Computed values

With DFT-PBEsol, we obtain for the band of the C-H stretch of CH3 bonded to N (the highest in wavenumber of 3 such; 3 modes per cell) at the reacting site after the step Hf(NMe2)4 → Hf(NMe2)3* + NMe2* on bare Ge(100), with buckled dimers (p(2×2)) (1.3 nm² cell) (remark: another conformer than in r2SCAN+rVV10; the product may have lower forms) a mean harmonic wavenumber weighted by IR intensity of 2908 cm-1.
Calculations on the reaction SiMe3(NHSiMe3) → SiMe3* + NHSiMe3* (dissociative adsorption) on bare TiN(100) (1.16 nm² cell) with r2SCAN+rVV10 (remark: its electronic state is in doubt) yield a change in zero-point energy on adsorption, before reaction of 0.00 eV and a zero-point vibrational energy (ZPVE) correction to the reaction energy of the product relative to the separated reactants of -0.02 eV.
Calculations on the monocation [Ce(C4H4O5)(H2O)6]⁺ in water solution (tricapped trigonal prismatic, doublet, ligand bound by 1 alcohol OH and 2 carboxyl O, protonated at coordinated alcohol O; ligand, in any protonation state: L-malate) with B3LYP-D4/C-PCM with no outer waters yield an O-H bond distance (most positive H) of 0.970 Å, a ZPVE of 598.9 kJ mol⁻¹ and a coordination number of Ce of 9.
Calculations on the protonolysis reaction IrF6(g) + CH3SH(g) → Ir(CH3S)F5(g) + HF(g) with r2SCAN-D4//ωB97X-D3(BJ) (remark: the same calculation in ωB97M-V missed its lab check on activation energies; strong spin-orbit coupling is left out) yield a ΔH‡(298 K) relative to separated reactants on the doublet surface of 61.1 kJ mol⁻¹.
With rev-vdW-DF2, we obtain for SiH2I on the Si-terminated (111) facet of TiSi2 (C54 structure) after preadsorption of 3.7 N(CH3)2 per nm² (1.36 nm² surface supercell) a Bader charge on the adsorbate (net) of -0.53 e, an adsorbate-induced work function change of 0.52 eV and a highest unscaled harmonic adsorbate frequency ω_max of 2113 cm-1.
With LAK on r2SCAN geometries, we obtain for a Ga atom (bonded to 4 O at 1.80 to 1.85 Å) in amorphous Ga-Zn oxide (Ga:Zn = 2:1) (defect-free, quenched sample 3) (remark: such values missed their lab check; a learned potential made the glass) a C_Q(⁷¹Ga) of 10.6 MHz.
With TASK, we obtain for a molybdenum vacancy near the interface of amorphous SiO2 on monolayer MoS2 (3.1 Å inside the 1L-MoS2 from interface 2, site with 6 bonds to S) (remark: one site in one model; includes a wider rearrangement of the stack; the carrier is trapped on other atoms nearby; not converged with the cell's size; the same calculation in HSE06 missed its lab check) an energy separation from the monolayer MoS2 VBM up to the (0/-1) transition level of 0.84 eV.
Calculations on the reaction CH3CH2I* → C2H5* + I* on Mo(110) precovered with 1.7 C6H6 per nm² (1.75 nm² cell) with r2SCAN+rVV10//rev-vdW-DF2 (remark: not checked against measurements) yield a ΔE of reaction with adsorbates at infinite separation of -2.30 eV.
Calculations on the Nb_{Zr}–F_{O} complex in monoclinic ZrO2 (charge +1, spin 1/2, on the O site with 3 Zr at a mean 2.09 Å, about C1 symmetry, nucleus: Zr with 7 O at 2.05 to 2.31 Å, 3.5 Å from the atom with the most spin) with PBEsol on HSE06 geometries (remark: hardly checked against measurements for such a metal; the isotropic part lacks core polarization) yield an anisotropic component (A∥ − A_iso)/2 of the ⁹¹Zr hyperfine tensor of -0.39 MHz.
With r2SCAN molecular dynamics, we obtain for the recoil ejection of O from the surface of bare tetragonal SrTiO3(001), TiO2-ended (kick along the outward normal to the O atom, which has 2 O-Sr and 2 O-Ti bonds to the surface and is outermost, 1.21 nm² cell at 0 K, one trajectory after a recoil of 10.23 eV) an increase in potential energy at t = 4.9 fs of 0.63 eV, an increase in potential energy at t = 10.1 fs of 2.36 eV, an increase in potential energy at t = 15.01 fs of 4.15 eV, an increase in potential energy at t = 22.09 fs of 5.68 eV, an increase in potential energy at t = 30.63 fs of 6.53 eV and an increase in potential energy at t = 41.09 fs of 7.26 eV.
With rev-vdW-DF2, we obtain for an isolated Pb adatom on a 1T-SnS2 monolayer (remark: the same calculation in r2SCAN+rVV10 missed its lab check on metal adatoms) an adatom adsorption energy E_ads (gas-phase atom as zero, negative if bound) of -2.785 eV.
With DFT-PBEsol, we obtain for the band of the bend of OH bonded to Ga and In (the higher in wavenumber of 2 such; one mode per cell) at the reacting site after the step O-GaMe2* + H2O → O-GaMe(OH)* + CH4 (earlier: GaMe3 binds at O-H and loses Me as CH4) on amorphous InGaZnO4 with 6.9 OH per nm² (1.2 nm² cell) (remark: such values missed their lab check in r2SCAN+rVV10; one small patch, and a learned potential made the glass; the product may have lower forms) an ω_harm of 1013 cm-1.